When the reaction Al* + 3 F* + SiCl4(g) → Al vacancy + AlF2Cl(g) + SiFCl3(g) at a top Al atom (originally bonded to 5 F) on α-AlF3(11-20) (1.39 nm² supercell) is calculated with HSE06-D3(BJ)//r²SCAN+rVV10 (remark: r2SCAN+rVV10 missed its lab check on which materials etch), the ΔE_overall per atom removed is 3.63 eV.